HSE06 on r2SCAN geometries gives an O atom (bonded to 2 In, 1 Ga and 1 Zn; 2.76 Å from the defect) at interstitial H (charge -1; as H on metal; nearest metals Ga at 1.6 Å, Zn at 1.7 Å, In at 2.9 Å, Zn at 3.0 Å and Zn at 3.5 Å) in non-crystalline InGaZnO₄ (remark: such values missed their lab check; a learned potential made the glass; usually not the lowest form at this charge; includes a lasting rearrangement of the glass; the sign means little, as η is near 1) a ¹⁷O QCC (C_Q) of 2.90 MHz.